Computed values

Formula  Space group  Functional  Colour CIELAB (L*)  Colour CIELAB (a*)  Colour CIELAB (b*)  Colour CIELAB (C*)
PrOs4B4  No. 86  r²SCAN  75  0.00  1  1
BaSc4O6  No. 63  r²SCAN  44  18  32  36
Y3Zn2Ga  P4/mmm  r²SCAN  78  0.00  0.00  0.00
ZrTiCu  P4/mmm  r²SCAN  83  -2  1  2
In3BiTe  No. 11  r2SCAN+rVV10  81  -1  2  2
Y2PdPt  No. 31  r²SCAN  73  2  0.00  2
IrAgZn6  Pmm2  r²SCAN  80  0.00  7  7
Rh2PtGe4  No. 12  r²SCAN  76  1  2  3
VMo4  No. 12  r²SCAN  81  -1  2  2
Ti4VCo5  No. 123  r²SCAN  76  1  -5  5
CaScAg6  No. 12  r²SCAN  80  0.00  4  4
Ca2CoRu3Si4  P-4m2  r²SCAN  74  -2  5  6